Calculated properties

crystal & symmetry & case & method & remark & result \\
\hline
RbZn(HSeO$_{3}$)$_{2}$Cl & P2/c, #13 & nitrogen substituting for oxygen, site 4g at 0.25 0.45 0.12, in the growth that favours it most & r2SCAN with HSE06 band edges & - & energy of formation for net charge +1 with the electron chemical potential at the VBM 3.45 eV; energy of formation for net charge 0 with the electron chemical potential at the VBM 4.26 eV; energy of formation for net charge -1 with the electron chemical potential at the VBM 5.89 eV \\
Sc$_{4}$SeS$_{5}$ & C2/m, #12 & magnesium substituting for scandium, site 4i at 0.49 0 0.73, in the growth that favours it most & r2SCAN with HSE06 band edges & further charges may be stable & energy of formation for net charge +1 with the electron chemical potential at the VBM 1.12 eV; energy of formation for net charge 0 with the electron chemical potential at the VBM 0.82 eV; energy of formation for net charge -1 with the electron chemical potential at the VBM 1.12 eV \\
zinc-blende InAs & F-43m & Re on In's site, in the growth that favours it most & r2SCAN+rVV10 with HSE06 band edges & - & energy of defect formation with the Fermi level at the gap centre 2.40 eV \\
NaRhZrO$_{4}$ & Imma, #74 & sodium vacancy & r2SCAN with HSE06 band edges & further charges may be stable & ZPL of the conduction-band-to-defect transition (initial charge state 0) 2.61 eV; reorganization energy for electron capture by the q = 0 defect 0.57 eV; average vibrational quantum for electron capture by a centre of charge 0 59 meV; lower-bound estimate of the Huang–Rhys parameter S for electron trapping in charge state 0 9.6; classical electron capture barrier for charge state 0 1.82 eV; vertical emission energy for radiative electron capture by the 0 state 2.04 eV \\
BeAs2 & C2/c & O on As's site, site 8f at 0.17 0.06 0.93 & HSE06 & - & ε(0/−) − E$_{v}$ 0.36 eV; E$_{c}$ − ε(0/−) 0.65 eV; ε(−/2−) − E$_{v}$ 0.88 eV; E$_{c}$ − ε(−/2−) 0.13 eV \\
PdSiSn (Sn fraction 0.25) & Pnma, #62 & disordered solid solution & r2SCAN & - & formation energy from the elements -0.47 eV atom⁻¹ \\
Sc$_{7}$CBr$_{12}$ & R3, #146 & neutral bromine vacancy, site 9b at 0.19 0.05 0.14, Br-rich & r2SCAN+rVV10 & - & formation energy before relaxation 3.92 eV; change in net magnetic moment 3 μB \\
SrIn2O4 & Pnma & Sr on In's site, site 4c at 0.07 0.25 0.39 & r2SCAN with HSE06 band edges & - & ZPL of the conduction-band-to-defect transition (initial charge state 0) 2.34 eV; reorganization energy for electron capture by the q = 0 defect 0.82 eV; average vibrational quantum for electron capture by a centre of charge 0 50 meV; lower-bound estimate of the Huang–Rhys parameter S for electron trapping in charge state 0 16.6; classical electron capture barrier for charge state 0 0.70 eV; vertical emission energy for radiative electron capture by the 0 state 1.52 eV \\
cubic zirconium oxide sulfide & - & zirconium interstitial & r2SCAN with HSE06 band edges & - & ZPL of the conduction-band-to-defect transition (initial charge state +3) 1.80 eV; reorganization energy for electron capture by the q = +3 defect 0.27 eV; average vibrational quantum for electron capture by a centre of charge +3 47 meV; lower-bound estimate of the Huang–Rhys parameter S for electron trapping in charge state +3 5.8; classical electron capture barrier for charge state +3 2.17 eV; vertical emission energy for radiative electron capture by the +3 state 1.53 eV \\
Ag$_{3}$SbO$_{4}$ & P4$_{1}$22, #91 & (100) face, top layer Ag, then 2 O, from the bulk band edges & r2SCAN & - & EA 5.38 eV \\
NbMnGe & P-62m & (10-10) surface, ending in half a plane of Mn over NbMnGe & r2SCAN & - & WF 4.08 eV \\
AuBe5-type ZrNi$_{5}$ & F$\bar{4}$3m, #216 & (111) face, top layer half a plane of Ni, then Ni and Zr & r2SCAN & - & WF 4.32 eV \\
orthorhombic Ni$_{3}$Sb & - & neutral antimony vacancy, Sb-rich & r2SCAN & ends as Ni on Sb's site beside a vacancy of Ni & formation energy 1.72 eV \\
FeCo3 & Fm-3m & neutral Co vacancy, site 8c at 0.25 0.25 0.25, Co-rich & r2SCAN & - & formation energy before relaxation 1.97 eV; change in net magnetic moment -1.9 μB \\
KCrP$_{2}$S$_{7}$ & C2, #5 & (10$\bar{1}$) face, top layer S, then S, P, S, KCrS$_{3}$, S and P, from the bulk band edges & r2SCAN & - & EA 3.93 eV \\
xenotime yttrium(III) phosphate & - & neutral oxygen vacancy, O-rich & r2SCAN & - & formation energy before relaxation 5.67 eV; change in net magnetic moment 0.0 μB \\